Computed values

Within r2SCAN+rVV10, the ligand transfer F* + TiCl4 → Cl* + TiFCl3, which hands Cl to a top Ga atom (originally bonded to 3 N and 3 F) on GaN(0001) with F at three quarters of a monolayer relative to the top Ga layer (1.40 nm² surface cell) (remark: this method missed its lab check on barriers; a higher saddle may lie on the way; a lower path may exist; other bonds change too; the polar slab has an unscreened field; the saddle may be that of another motion) is found to have a barrier height measured from the adsorbed state of 0.61 eV, an E_TS − E_separated reactants of -1.98 eV and an energy barrier of the back reaction from the adsorbed products of 0.08 eV. The reaction B(CH3)3(g) → B(CH3)2* + CH3* (dissociative adsorption) at the two atoms of one dimer (bare C and bare C) on otherwise H-covered diamond(001)-2×1 (1.01 nm² surface cell) was studied in transition-state theory on rev-vdW-DF2//r2SCAN+rVV10 (remark: r2SCAN+rVV10 missed its lab check on barriers), where its lg(r/s⁻¹) per free surface site, gas → TS, 1 Torr, 700 °C equals -2.9, its lg(r/s⁻¹) per free surface site, gas → TS, 1 Torr, 900 °C equals -2.4, its lg(r/s⁻¹) per free surface site, gas → TS, 1 Torr, 1100 °C equals -2.1 and its log10 of the surface reaction rate constant in s⁻¹, starting from the adsorbed state, at 700 °C equals 6.8. Ti on Si's site next to interstitial H in β-Si3N4 in P63/m (net spin 0 μB at charge +1 and 1 μB at charge 0, in a metastable form at charge 0) was studied in HISS (remark: such values missed their lab check), where its classical (Franck-Condon) emission energy for radiative electron capture at charge +1 equals 2.84 eV, its vertical absorption energy for exciting an electron from the defect at charge 0 to the conduction band equals 4.61 eV, its vertical emission energy for radiative hole capture at charge state 0 equals 2.02 eV and its Franck-Condon photoionization energy for hole release from charge +1 equals 3.79 eV. An O atom (neighbours Ga at 1.82 Å (which has 4 O), Zn at 1.89 Å (3 O), Ga at 1.91 Å (4 O); 2.81 Å from the defect) at an O vacancy (charge 0; the missing O was bonded to 2 Ga and 1 Zn; nearest metals Zn at 1.4 Å, Ga at 1.7 Å, Ga at 3.0 Å, Ga at 3.1 Å and Ga at 3.4 Å) in a-GaZnO (Ga:Zn = 1:1) was studied in DFT (r2SCAN) (remark: such values missed their lab check; a learned potential made the glass), where its oxygen-17 quadrupolar coupling C_Q equals 5.12 MHz and its quadrupolar asymmetry parameter η_Q equals 0.02. The reaction Cu* + Cl* + Htfac(g) → Cu(tfac)* + HCl(g) (tfac = trifluoroacetylacetonate) at a top Cu atom (originally bonded to 4 Cl) on CuCl2(001) (1.67 nm² cell) was studied in HSE06-D3(BJ)//r2SCAN+rVV10 (remark: not checked against measurements; a lower magnetic state may exist), where its ΔE_rxn for the ligand-uptake step equals 1.40 eV. the rupture of the Ga–O linkage in [Ga(OH)3-OSi(OH)3]⁻, a cluster model of gallium silicate, on reaction with HF2⁻ under aqueous conditions (3 additional explicit waters, etchant concentration 1 mol/L, via initial coordination of the entering group to the metal) was studied in PBE0-D3(BJ)/SMD//B3LYP-D4 (remark: this method missed its lab check; the change with temperature is unreliable; continuum solvation is poor at so high a charge; the metal has fewer neighbors than in many solids, so may react far more easily than its film; the metal may hold too few waters; ωB97M-V's barriers on metals are below measured ones; forms with a further bridge, which can be much lower, were left out), where its log₁₀(k_TST/s⁻¹) per bond (80 °C, [etchant] = 1 M) equals 6.5. A Zr atom (in C9H24N3Zr; bonded to 3 N, and to 3 O of the surface) of the adsorbed product of the step O-H* + Zr(NEtMe)4 → O-Zr(NEtMe)3* + HNEtMe on (0001)-oriented α-Al2O3 with its surface hydroxylated to 15.3 bridging OH per nm² (adsorbate coverage of 0.73 per nm²) was studied in HSE06 ΔSCF on r2SCAN+rVV10 geometries (remark: its lab check passed, but had no case like this; its calibration, in a metal, may not carry over; the product may have lower forms; less sure for a transition metal in a compound), where its E_B(Zr 3d5/2) (adsorbate-free surface E_vac = 0, calibrated to one experimental line) equals 184.41 eV. Within TASK, an O vacancy with added 2 H near the interface of amorphous Al2O3 on ZnO(11-20) (0.5 Å into the amorphous Al2O3 from interface 1) (remark: one site in one model; one charge is only metastable; the same calculation in HSE06 missed its lab check) is found to have a +2/+1 trap level above the ZnO valence band edge of 5.03 eV and a +2/0 trap level above the ZnO valence band edge of 2.52 eV. An O atom (of a hydroxyl; neighbours Ga at 1.87 Å (which has 4 O), In at 2.20 Å (5 O); H at 0.975 Å; 0.97 Å from the defect) at interstitial H (charge +1; as a hydroxyl; nearest metals Ga at 2.4 Å, In at 2.6 Å, Ga at 2.7 Å, Zn at 2.9 Å and Ga at 3.2 Å) in amorphous In-Ga-Zn-O (In:Ga:Zn = 1:3:2) (spectral broadening 1 eV, measured ZnO peak used as the energy calibration standard) was studied in r2SCAN with a full core hole (remark: not checked against measurements; a learned potential made the glass), where its cross section at the 1st of 3 maxima in the O K-edge NEXAFS spectrum equals 1.56 Mb, its O K-edge absorption cross section at the 2nd of 3 peaks equals 0.72 Mb and its O K-edge absorption cross section at the 3rd of 3 peaks equals 0.46 Mb. Within LAK on r2SCAN geometries, a Ga atom (neighbours O at 1.83, 1.84 and 1.90 Å; H at 1.61 Å; nearest metal Zn at 2.99 Å; 1.61 Å from the defect) at an O vacancy holding one H (charge +1; as H on metal; the missing O was bonded to 2 Ga and 2 Zn; nearest metals Zn at 1.8 Å, Ga at 1.9 Å, Ga at 2.4 Å, Zn at 2.4 Å and Ga at 3.5 Å) in amorphous In-Ga-Zn oxide (In:Ga:Zn = 1:3:6) (remark: such values missed their lab check; a learned potential made the glass) is found to have a ⁷¹Ga QCC (C_Q) of 14.8 MHz and a quadrupolar asymmetry parameter η_Q of 0.01. A Zn atom (bonded to 4 O; 2.39 Å from the defect) (the higher in shift of 2 such) at interstitial H (charge -1; as a hydroxyl; nearest metals Zn at 2.4 Å, Zn at 2.4 Å, Zn at 2.4 Å, Zn at 2.7 Å and Ga at 2.9 Å) in amorphous Ga-Zn oxide (Ga:Zn = 1:2) was studied in DFT (r2SCAN) (remark: not checked against measurements; a learned potential made the glass; it may ionize in a larger cell; metals trap two of the electrons, and in HSE06 such forms are almost never as stable as charge +1; includes a lasting rearrangement of the glass; without the cell's charged background, about 0.2 eV higher per unit of positive charge; with the core hole its sign may differ), where its Zn 1s binding energy shift without final-state effects, relative to the Zn average in the defect-free film equals 0.10 eV and its change in the atom's initial-state Zn 1s binding energy on introducing the defect equals 0.15 eV. Within r2SCAN+rVV10 on r2SCAN geometries, the recoil ejection of SiH2 from the surface of pristine Si(100) in the p(2×2) buckled-dimer reconstruction after an uptake of 8.5 H atoms nm⁻² (T = 0 K, supercell area 1.18 nm², outward normal recoil of the whole SiH2 species, with its Si atom 1.28 Å deeper than the topmost atom and 2 Si–Si bonds to the surface) (remark: the same calculation in r2SCAN missed its lab check on differences between elements' cohesive energies) is found to have a rigid separation energy of neutral SiH2 from the surface (no atoms relaxed) of 5.27 eV. An O atom (bonded to 1 O at 1.44 Å, 1 In at 2.13 Å and 1 Hf at 2.34 Å; bonded to the added In; 1.3 Å into the amorphous HfO2 from the interface) at In on Hf's site (charge +1; 0.6 Å into the amorphous HfO2 from the interface) in a stack of amorphous InGaZn4O7 with an amorphous HfO2 overlayer was studied in HSE06 ΔSCF (remark: atoms' shifts narrowly missed their lab check; one small model of the interface; includes a wider rearrangement of the stack), where its O 1s core-level shift relative to the same atom in the defect-free structure equals 2.91 eV. The point defect Zn_i in monoclinic Ga2O3 (charge state +2, free-carrier scattering neglected, defect concentration 1 × 10²⁰ cm⁻³, directionally averaged) was studied in r2SCAN + T-matrix and Boltzmann transport (remark: this method missed its lab check on dopants that give free carriers; the defect's scattering is probably a little low), where its lattice thermal conductivity (T = 300 K, boundary mean free path Λ_b = 20 nm) equals 4.73 W/(m·K), its lattice thermal conductivity (T = 300 K, boundary mean free path Λ_b = 100 nm) equals 7.04 W/(m·K) and its lattice thermal conductivity (T = 300 K, boundary mean free path Λ_b = 1000 nm) equals 10.5 W/(m·K). Within RPBE, F diffusion along the Σ13 (510)[001] STGB in bcc Mo (remark: the same calculation in r2SCAN missed its lab check) is found to have an energy of the segregated solute minus that at its most stable site in bulk Mo of -2.71 eV. the protolytic equilibrium [Ti(C3H3O4)2(OH)2(H2O)] ⇌ H⁺ + [Ti(C3H2O4)2(OH)(H2O)]⁻ + H2O in aqueous medium (ligand, in any protonation state: malonate) was studied in PBE0-D3(BJ)/SMD//B3LYP-D4 with 12 explicit outer waters (remark: the same calculation in ωB97M-V/SMD missed its lab check; the method's mean absolute error on like measurements is 2.2 log units), where its acid dissociation constant (pKa) at 25 °C equals -2.7.